DFT results

* MgO(111) (hydroxylated, bridging OH: 13.1 nm⁻²), surface Mg atom (bonded to 5 O; 1.1 Å below the adsorbate-free surface's top heavy atom) beside intact adsorbed SiH2Cl2, coverage 1.09 per nm²: PBEsol ΔSCF on r2SCAN+rVV10 geometries (remark: its lab check passed, but had no case like this; at best metastable, as a reacted form is lower; a bond of the surface opens) magnesium 2p3/2 core-electron binding energy shift (ΔCEBE) from the same level in the substrate 0.36 eV